r²SCAN+rVV10 predicts that the etch step *InF + F2(g) → *InF-F + F (on 1 P), where F is shared with In (F2 splitting its F-F bond; once the site has reacted with 1 F2) on clean InP(110) surface (1.47 nm² cell) (remark: the saddle covers only a later part of the step) has an In-F separation at the saddle point (bond formed in the reaction) of 3.06 Å, a F-F distance at the transition state, a bond that the reaction breaks of 2.74 Å and a ν_imag of the transition state (lower bound) of 69 cm^-1.